First-principles data

freestanding (101)-oriented rutile TiO$_2$ (P42/mnm) film 6 cation layers thick, 2×1 slab, coverage of 2 HF per 50 Å² on each face / r²SCAN+rVV10 (remark: not checked against measurements; sensitive to the arrangement of H) / absolute vacuum-level difference between the two surfaces: 0.00 eV / change in ionization potential relative to the bare film (from the bulk VBM, averaged over both surfaces): 0.82 eV
a-HfO$_2$ with OH coverage of 6.7 nm⁻², C atom (in CO2; bonded to 2 O, and to O of the surface) of reacted CO2 (turned into CHO3 (with OH from the slab, on Hf)), adsorbed at an areal density of 0.84/nm² / HSE06 ΔSCF on r²SCAN+rVV10 geometries (remark: its lab check passed, but had no case like this; one small patch, and a learned potential made the glass; other products may be lower; less sure, as electrons probably drifted into a level that the hole pulls down) / carbon 1s ionisation energy referred to the adsorbate-free surface's vacuum level after calibration against a single measured line: 294.44 eV
CO$_2$ on an initially clean (110) surface of RuAl, adsorbed without dissociation, 1.00/nm² / r²SCAN+rVV10 / deformation energy of the surface: 0.22 eV / distortion energy of the adsorbate, E$_{dist}$,ads: 1.78 eV / interaction energy (E$_{int}$) of the distorted fragments, adsorbate and surface: -2.80 eV / E$_c$^nl contribution to E$_{ads}$: -0.21 eV / change in zero-point energy upon adsorption: -0.01 eV / harmonic wavenumber of the highest-frequency adsorbate mode: 1710 cm⁻¹
diamond cubic silicon in No. 227, O on a lattice site (O$_\text{Si}$), q = 0, O displaced into an interstitial–vacancy-like geometry, n$_{def}$ = 1 × 10²⁰ cm⁻³ / HSE06 (partly with r²SCAN force constants) + T-matrix and Boltzmann transport (remark: the same calculation in r2SCAN missed its lab check; from a small supercell, whose images affect the defect strongly) / lattice thermal conductivity reduction at 300 K: 70 % / increase in inverse thermal conductivity at 300 K: 13 m K/kW
zinc blende boron nitride, Cl interstitial (Cl$_\text{i}$), using elemental reference phases for the atomic chemical potentials / r²SCAN with HSE06 band edges (remark: a lower state may be missing; not checked against measurements) / formation energy ΔE$_f$ with the Fermi level at the center of the bandgap: 18.36 eV / q minimizing the formation energy E$_f$(q) at E$_F$ = E$_g$/2 above the VBM: 1 e
copper (Cu) in No. 225, free-standing (100) slab, 1.07 nm thick,, 6 layers of atoms, upper face decorated with ordered oxygen adatoms (7.8 nm⁻²), J ∥ [011], T = 300 K / RPBE on rescaled r²SCAN geometries (remark: not checked against measurements) / width-normalized ballistic conductance at ΔE$_F$ = -0.2 eV: 10.9 G₀/nm / width-normalized ballistic conductance at ΔE$_F$ = -0.1 eV: 11.2 G₀/nm / width-normalized ballistic conductance at ΔE$_F$ = +0.1 eV: 11.7 G₀/nm / width-normalized ballistic conductance at ΔE$_F$ = +0.2 eV: 10.6 G₀/nm
amorphous SiO2 with 4.1 OH per nm², reaction [CHO2]* + HfCl4 → Cl* + [CHO2]HfCl3 at a full inhibitor layer of HCOOH (bound by HCOOH + OH* → CHO2* + H2O; 4.1 per nm²), less one molecule per cell,, 1.45 nm² cell / r²SCAN+rVV10 (remark: an unconfirmed saddle; one patch of a glass that a learned potential made; the slab has a lower form) / q$_{Bader}$ of the reacting Si atom at the transition state: 3.29 e / q$_{Bader}$ of the reacting O atom at the transition state: -1.39 e / q$_{Bader}$ of the reacting Hf atom at the transition state: 2.52 e / q$_{Bader}$ of the reacting Cl atom at the transition state: -0.68 e
V2C in Pbcn, r2SCAN structure, axes a < c < b / DFT (PBEsol) / G/A (ballistic) across (111): 0.416 ×10¹⁵ S/m²
zinc blende gallium arsenide, migration of the N interstitial, path: the lowest for long-range travel, charge 0 / DFT (r2SCAN) / migration energy: 1.20 eV
amorphous In-Ga-Zn-O (In:Ga:Zn = 2:1:1), O atom (neighbours In at 2.01 Å (which has 5 O), In at 2.12 Å (4 O), In at 2.15 Å (6 O); 3.02 Å from the defect) at an O vacancy (charge 0; the missing O was bonded to 3 In and 1 Ga; nearest metals In at 1.8 Å, Ga at 1.9 Å, In at 2.6 Å, In at 3.4 Å and In at 3.6 Å) / DFT (r2SCAN) (remark: not checked against measurements; a learned potential made the glass; with the core hole its sign may differ) / initial-state O 1s core-level binding energy shift relative to the O average in the defect-free film: -0.37 eV / defect-induced initial-state shift in the O 1s binding energy of the same atom: -0.73 eV
amorphous gallium-zinc oxide (1:2 Ga:Zn), O atom (bonded to 2 Ga and 2 Zn; 3.85 Å from the defect) at interstitial H (charge -1; as a hydroxyl; nearest metals Zn at 2.3 Å, Zn at 2.4 Å, Ga at 2.6 Å, Ga at 2.6 Å and Ga at 2.9 Å) / DFT (r2SCAN) (remark: not checked against measurements; a learned potential made the glass; metals trap two of the electrons, and in HSE06 such forms are almost never as stable as charge +1; without the cell's charged background, about 0.2 eV higher per unit of positive charge; with the core hole its sign may differ) / initial-state O 1s core-level binding energy shift relative to the O average in the defect-free film: 0.26 eV / defect-induced initial-state shift in the O 1s binding energy of the same atom: 0.01 eV
gas-phase reaction V(NtBu)F3 → V(NtBu)F2 + F / CCSD(T)//PBE0-D3(BJ) / BDE at 298 K: 495.3 kJ mol⁻¹
4H-SiC in P63mc, vacancy of Si, 4H polytype, charge -3, spin 1/2, on the quasi-cubic site of Si, about Cs symmetry, nucleus: C with 4 Si at 1.87 to 1.91 Å, 3.15 Å from the atom with the most spin / hybrid DFT (HSE06) / atomic spin population (Voronoi partitioning): 0.018 electrons / integrated p spin density inside the atomic PAW sphere: 0.012 electrons
intermetallic CaPdAl in No. 57, after r2SCAN structural relaxation, unit cell with c < a < b / r²SCAN+SOC + Boltzmann transport with a constant mean free path (remark: the same calculation in r2SCAN missed its lab check; so anisotropic that a polycrystal's value can lie far from the mean) / weak-field ordinary Hall coefficient at 295 K with the magnetic field along the a axis: 0.366 ×10⁻¹⁰ m³/C / ordinary low-field Hall coefficient R$_H$ for B ∥ b at 295 K (negative for electrons): -7.82 ×10⁻¹⁰ m³/C / low-field ordinary Hall coefficient R$_H$ at 295 K for B ∥ c: -9.18 ×10⁻¹⁰ m³/C / ordinary Hall effect (OHE) coefficient averaged over orientations at 295 K (weak field, negative for electrons): -5.54 ×10⁻¹⁰ m³/C
glassy InGaZnO$_4$, O atom (bonded to 1 In and 2 Zn; 3.14 Å from the defect) at an O vacancy (charge +2; the missing O was bonded to 2 In, 1 Ga and 1 Zn; nearest metals In at 2.3 Å, In at 2.3 Å, Zn at 2.5 Å, Ga at 2.9 Å and Ga at 3.2 Å) / DFT (r2SCAN) (remark: such values missed their lab check; a learned potential made the glass) / oxygen-17 quadrupolar coupling C_Q: 5.28 MHz / electric field gradient asymmetry parameter: 0.68
polar orthorhombic (Pca21) HfO2 with Y on 6.25% of the cation sites and compensating vacancies on 1.56% of the O sites, (111) film at +3% biaxial strain, one quasi-random Hf30Y2O63 cell, single domain, axis 1 the long one and 3 along the polarization as counted from fluorite / DFT (LDA) (remark: not checked against measurements) / elastic modulus C11: 284 GPa / elastic modulus C22: 369 GPa / elastic modulus C33: 370 GPa / elastic modulus C23: 108 GPa / elastic modulus C13: 77 GPa / elastic modulus C12: 98 GPa
polar orthorhombic (Pca21) Hf0.5Zr0.5O2 with Er on 6.25% of the cation sites and compensating vacancies on 1.56% of the O sites, (001) film at +2% biaxial strain, one quasi-random Hf15Zr15Er2O63 cell / DFT (LDA) (remark: not checked against measurements) / mean static dielectric constant at fixed strain: 24.6 / ε$_{zz}$^S (static, z along the film normal): 25.1 / direction-averaged optical permittivity: 5.25 / static dielectric tensor component ε$_{11}$ at fixed strain, with 1 along the long axis a: 21.3 / ε$_{22}$^S (static): 27.3 / static relative permittivity ε$_r$ along the polar c-axis at constant strain: 25.1
gaseous pyrrolidine, C atom (bonded to 2 H and 2 C; one of 2 alike), isolated molecule / r²SCAN on r²SCAN+rVV10 geometries / Q$_{Bader}$ of C (ground state): 0.00 e / Bader charge on C in the core-hole state, including the charge of the hole: -1.02 e
two-atom system of uncharged Si and La in free space, lowest-lying state found, unrestricted orbitals / scalar-relativistic r²SCAN / ⟨S²⟩ value at R = 0.25 Å: 4.75 / ⟨S²⟩ value at R = 0.3 Å: 4.75 / ⟨S²⟩ value at R = 0.35 Å: 0.77 / ⟨S²⟩ value at R = 0.4 Å: 0.76 / ⟨S²⟩ value at R = 0.45 Å: 3.76 / ⟨S²⟩ value at R = 0.5 Å: 3.76
gaseous AlH3, name: aluminium trihydride / ωB97X-D3(BJ) / zero-point vibrational energy: 0.508 eV
zinc-blende AlP in F-43m, F on P's site, charge +2, F relaxed off the site, no free-carrier scattering, 1e20 defects/cm³ / HSE06 (partly with r²SCAN force constants) + T-matrix and Boltzmann transport (remark: the same calculation in r2SCAN missed its lab check on dopants that give free carriers; the defect's scattering is probably a little low) / average rate of phonon scattering by defects at 1 THz: 0.41 ns⁻¹ / average rate of phonon scattering by defects at 1.5 THz: 2.5 ns⁻¹ / average rate of phonon scattering by defects at 2 THz: 10 ns⁻¹ / average rate of phonon scattering by defects at 3 THz: 100 ns⁻¹ / average rate of phonon scattering by defects at 4 THz: 140 ns⁻¹ / average rate of phonon scattering by defects at 6 THz: 140 ns⁻¹
transition state for protolytic elimination of HCl from NbCl$_5$ + CH$_3$CH(CH$_3$)OH to form Nb(CH$_3$CH(CH$_3$)O)Cl$_4$ in the gas phase, reaction path with 2S+1 = 1 / ωB97X-D3(BJ) / bond-breaking Nb···Cl distance: 2.73 Å / Mayer bond order of the breaking Nb–Cl bond: 0.52 / bond-breaking H···O distance: 1.35 Å / Mayer bond order of the breaking H–O bond: 0.26 / bond-forming Nb···O distance: 1.98 Å / Mayer bond order of the developing niobium–oxygen bond: 0.74
amorphous Si4O5N2, one Xe atom, at one cell's bottleneck, in a ring of 9 Si, 2 N and 7 O atoms, centred 1.84 Å from the nearest atom of the undisturbed glass, closest contact Xe to O 2.61 Å, at the transition state / r²SCAN+rVV10 (remark: a learned potential made the glass) / xenon partial charge from Bader analysis: 0.07 e / maximum atomic displacement of the glass: 0.90 Å / distortion energy of the glass matrix: 2.29 eV
Hf-substituted wurtzite GaN (cation-site fraction 12.5%) with compensating cation vacancies (cation-site fraction 4.17%), σ = 0, monodomain, single SQS configuration, Ga$_{40}$Hf$_6$N$_{48}$ / r²SCAN+rVV10 (remark: not checked against measurements) / piezoelectric constant e$_{33}$: 1.44 C/m2 / piezoelectric constant e$_{31}$: -0.38 C/m2 / piezoelectric constant e$_{15}$: -0.26 C/m2 / effective e$_{31}$ of a clamped film: -0.89 C/m2
thermal ALD of RhSi on Si-terminated MnP-type RhSi(011) (axes b < a < c) from Rh(CH2CHCH2)(CO)2, then SiH2I2, doses: 10 Pa for 2 s then 100 Pa for 10 s, with 5 s purges / a mean-field microkinetic model on r²SCAN+rVV10//rev-vdW-DF2 (worse than guessing on published processes) (remark: this model missed its lab check; growth from the precursor alone may be false; the model has no sink for the precursor's carbon, so any that stays limits growth; no growth of RhSi, with solid SiC favoured; that may be false, as this functional puts deposition too far uphill; not yet steady) / net Rh GPC at 100 °C: 0.00 atoms/nm² / net Si GPC at 100 °C: 0.00 atoms/nm²
amorphous In-Ga-Zn-O (In:Ga:Zn = 1:2:1), Ga atom (bonded to 5 O; to 4 O without the defect; 2.99 Å from the defect) at interstitial H (charge -1; as a hydroxyl; nearest metals Ga at 2.3 Å, Zn at 2.3 Å, In at 2.6 Å, Ga at 2.8 Å and Ga at 3.0 Å) / HSE06 on r²SCAN geometries (remark: such values missed their lab check; a learned potential made the glass; it may ionize in a larger cell; metals trap two of the electrons, and in HSE06 such forms are almost never as stable as charge +1; the sign means little, as η is near 1) / ⁷¹Ga quadrupole coupling constant (C_Q): -10.9 MHz
MoNF$_5$* → MoNF$_4$* + F* on the Mo/N-terminated β-Mo$_2$N(001) surface / r²SCAN+rVV10//rev-vdW-DF2 (remark: the same calculation in rev-vdW-DF2 missed its lab check; may include the slab's own magnetism) / activation energy from the adsorbed reactant: 0.59 eV
CH$_3$OH* → CH$_2$OH* + H* on Rh(111) / harmonic transition-state theory on r²SCAN+rVV10//rev-vdW-DF2 (remark: the same calculation in rev-vdW-DF2 missed its lab check on barriers; the slab's lower magnetic state isn't used) / decadic logarithm of the forward rate coefficient in s⁻¹ at 200 °C: 6.8 / decadic logarithm of the forward rate coefficient in s⁻¹ at 300 °C: 7.7 / decadic logarithm of the forward rate coefficient in s⁻¹ at 400 °C: 8.4 / base-10 logarithm of the per-site reverse rate constant in s⁻¹ at 300 °C and unit coverages: 5.8 / log10 of the reaction probability per incident gas molecule at 300 °C: -1.5
gaseous GeH(OMe)3, name: trimethoxygermane / B2GP-PLYP-D3(BJ)//ωB97X-D3(BJ) (remark: not checked against measurements) / first vertical ionization energy: 10.20 eV / adiabatic ionization potential: 9.53 eV
two-atom system of uncharged I and Ta in free space, lowest-lying state found, unrestricted orbitals / scalar-relativistic Hartree-Fock (remark: unlike r2SCAN's) / net number of unpaired electrons at 0.45 Å: 2 / net number of unpaired electrons at 1.3 Å: 4 / net number of unpaired electrons at 1.4 Å: 4 / net number of unpaired electrons at 1.5 Å: 4 / net number of unpaired electrons at 1.6 Å: 4 / net number of unpaired electrons at 1.8 Å: 4
Be-Ti co-doped wurtzite GaN with 8.33% Be and 8.33% Ti on the cation sites, σ = 0, monodomain, single SQS configuration, Ga$_{40}$Be$_4$Ti$_4$N$_{48}$ / hybrid DFT (HSE06) (remark: the same calculation in r2SCAN+rVV10 missed its lab check) / piezoelectric coefficient d$_{33}$: 2.7 pm/V / piezoelectric coefficient d$_{31}$: -1.2 pm/V / piezoelectric coefficient d$_{15}$: -2.0 pm/V / d33,f (clamped film, along c): 2.00 pm/V
Zn at the (20-21)[1-210] symmetric tilt grain boundary in hcp Ru, substituting on the most open Ru site, one solute atom per 0.72 nm² / DFT (r2SCAN) (remark: this method missed its lab check) / energy of the segregated solute minus that of the solute on a substitutional site in bulk Ru: -0.75 eV